First-principles data

compound  functional  remark  result
In0.5Ga0.5As/In0.6875Al0.3125As on InP(001)  HSE06+SOC  -  conduction band discontinuity ΔE_c (positive if higher in the second layer) 0.248 eV; valence band discontinuity ΔE_v (positive if higher in the first layer) 0.103 eV; calculated energy gap of the first layer 0.652 eV; calculated energy gap of the second layer 1.00 eV
GaP0.625Sb0.375/InP on InP(110)  HSE06+SOC  -  conduction band discontinuity ΔE_c (positive if higher in the second layer) -0.147 eV; valence band discontinuity ΔE_v (positive if higher in the first layer) 0.803 eV; calculated energy gap of the first layer 0.729 eV; calculated energy gap of the second layer 1.38 eV
Sn0.03125Si0.96875/Ge0.125Si0.875 heterojunction, pseudomorphic on Si(001)  HSE06+SOC  -  conduction band discontinuity ΔE_c (positive if higher in the second layer) 0.0437 eV; valence band discontinuity ΔE_v (positive if higher in the first layer) 0.00746 eV; calculated energy gap of the first layer 0.971 eV; calculated energy gap of the second layer 1.02 eV
Ge0.3125Si0.6875/Si heterojunction, pseudomorphic on Si0.75Ge0.25(001)  HSE06+SOC  -  conduction band discontinuity ΔE_c (positive if higher in the second layer) -0.252 eV; valence band discontinuity ΔE_v (positive if higher in the first layer) 0.204 eV; calculated energy gap of the first layer 1.01 eV; calculated energy gap of the second layer 0.961 eV
Ga0.5625In0.4375As/Ga0.5625In0.4375P heterojunction, pseudomorphic on In0.375Al0.625As(001)  HSE06+SOC  -  conduction band discontinuity ΔE_c (positive if higher in the second layer) 0.517 eV; valence band discontinuity ΔE_v (positive if higher in the first layer) 0.287 eV; calculated energy gap of the first layer 0.719 eV; calculated energy gap of the second layer 1.52 eV
In0.875Ga0.125As0.125P0.875/InP on InP(001)  HSE06+SOC  -  conduction band discontinuity ΔE_c (positive if higher in the second layer) 0.0480 eV; valence band discontinuity ΔE_v (positive if higher in the first layer) 0.0973 eV; calculated energy gap of the first layer 1.24 eV; calculated energy gap of the second layer 1.38 eV
KTaO3/CaZrO3 heterojunction, pseudomorphic on CaZrO3(001)  a dielectric-dependent hybrid+SOC  this method failed a lab check: barrier for electrons  conduction band discontinuity ΔE_c (positive if higher in the second layer) 2.10 eV
AlAs0.5625P0.4375/GaP on GaP(001)  HSE06+SOC  -  conduction band discontinuity ΔE_c (positive if higher in the second layer) 0.564 eV; valence band discontinuity ΔE_v (positive if higher in the first layer) -0.151 eV; calculated energy gap of the first layer 1.81 eV; calculated energy gap of the second layer 2.22 eV